First-principles data

formula, system, functional, remark, harmonic wavenumber [cm^-1]
"hydroxylated α-cristobalite SiO₂(101) (single silanols, 4.9 OH/nm²)", "band of the bend of OH bonded to Si (mixed with the Si-O stretch of OH bonded to Si; motion of the slab's own bonds; the lower in wavenumber of 2 such; one mode per cell) at the reacting site after the step O-HfBr3* + H2O → O-HfBr2(OH)* + HBr (earlier: HfBr4 binds at O-H and loses Br as HBr), 1.6 nm² cell", r2SCAN+rVV10, such values missed their lab check in r2SCAN+rVV10; the product may have lower forms, 888